Computed values

Compound, Space group, Case, Theory, Remark, Result
Na2Tl3Br5, C2/m, "(110) surface, 8.4 Å film", HSE, -, theoretical direct band gap 3.924 eV
Cu2ZnGeTe4, I-4, "Cr substituting for Cu (site 2 of 2), 1 in 8", PBEsol+DMFT, -, largest persistent d-electron local moment in the paramagnet 4.669 μ_B; largest instantaneous d-electron local moment 4.706 μ_B
tetragonal ScTa4Fe5 (101) surface, P4/mmm, 8.9 Å thick film, r²SCAN, doubtful, surface energy γ 2.78 J m-2
MoNi2, P6/mmm, -, r2SCAN+rVV10, -, volume 11.9 Å³/atom